DFT results

Compound & Space group & Functional & Bulk modulus [GPa] \\
\hline
Al$_3$AgNiPt & P3m1 & PET-OMat-S (machine-learned potential) & 120 \\